DFT results

crystal	system	theory	remark	O 1s binding energy shift without final-state effects, relative to the O average in the defect-free film [eV]	initial-state O 1s core-level binding energy shift relative to the same atom in the defect-free structure [eV]
low-density amorphous InGaZnO4 (5.24 g/cm³)	O atom (bonded to 1 In, 1 Ga and 1 Zn; to 1 In, 1 Ga and 2 Zn without the defect; 2.80 Å from the defect) at an O vacancy holding two H (charge 0; as two H on metals; the missing O was bonded to 2 Ga and 2 Zn; nearest metals Ga at 1.8 Å, Zn at 2.1 Å, Ga at 2.7 Å, Zn at 2.7 Å and Zn at 3.6 Å)	DFT-r2SCAN	not checked against measurements; a learned potential made the glass; includes a lasting rearrangement of the glass; with the core hole its sign may differ	-0.58	-0.49